When an O vacancy defect paired with a Sr substitutional on Zr (Vac_{O}–Sr_{Zr}) in baddeleyite (ZrO2) (charge +1, spin 1/2, on the O site with 3 Zr at a mean 2.09 Å, about C1 symmetry, nucleus: Sr with 7 O at 2.29 to 3.01 Å, part of the defect, 4.24 Å from the atom with the most spin) is calculated with DFT-HSE06 (remark: this charge is never the stable one), the ⁸⁷Sr QCC (eQV_zz/h) is 116 MHz, the quadrupole asymmetry parameter is 0.51, the spin density integrated over the atom's Voronoi cell is 0.004 electrons, the s-projected spin magnetization within the atom's PAW sphere is 0.001 electrons, the p-projected spin magnetization within the atom's PAW sphere is 0.003 electrons and the d contribution to the site's PAW-sphere spin magnetisation is 0.002 electrons.
When a Sr substitutional on La paired with a Si substitutional on La (Sr_{La}–Si_{La}) in A-type La2O3 (charge +1, spin 1/2, about C1 symmetry, nucleus: Sr with 6 O at 2.40 to 2.78 Å, part of the defect, 5.51 Å from the atom with the most spin) is calculated with DD-PBE0 on HSE06 geometries (remark: a lower, rearranged state exists), the ⁸⁷Sr QCC (eQV_zz/h) is 82.3 MHz and the spin density integrated over the atom's Voronoi cell is 0.000 electrons.
We ran DFT-HSE06 on a Ta substitutional on Hf paired with a Sr substitutional on Hf (Ta_{Hf}–Sr_{Hf}) in baddeleyite-type HfO2 (charge -2, spin 1/2, about C1 symmetry, nucleus: Sr with 7 O at 2.28 to 2.47 Å, part of the defect, 3.32 Å from the atom with the most spin) and found that its ⁸⁷Sr QCC (eQV_zz/h) is 41.1 MHz, its quadrupole asymmetry parameter is 0.74 and its spin density integrated over the atom's Voronoi cell is 0.001 electrons.
When an Os substitutional on Ti (Os_{Ti}) in tetragonal SrTiO3 (charge +2, spin 1, about C1 symmetry, nucleus: Sr with 12 O at 2.66 to 2.88 Å, 3.42 Å from the atom with the most spin, mean of 2 alike) is calculated with DFT-HSE06 (remark: some of the distortion may be the host's own), the ⁸⁷Sr QCC (eQV_zz/h) is 9.67 MHz, the quadrupole asymmetry parameter is 0.43 and the spin density integrated over the atom's Voronoi cell is 0.001 electrons.